Computed values

1. oxygen vacancy with incorporated fluorine near the interface between amorphous Al$_2$O$_3$ and the amorphous SiO$_2$ beneath it, 0.5 Å into the amorphous SiO2 from interface 1: r2SCAN (remark: one site in one model; includes a wider rearrangement of the stack; the same calculation in HSE06 missed its lab check) (+1/-1) charge transition level above the a-Al$_2$O$_3$ VBM 3.40 eV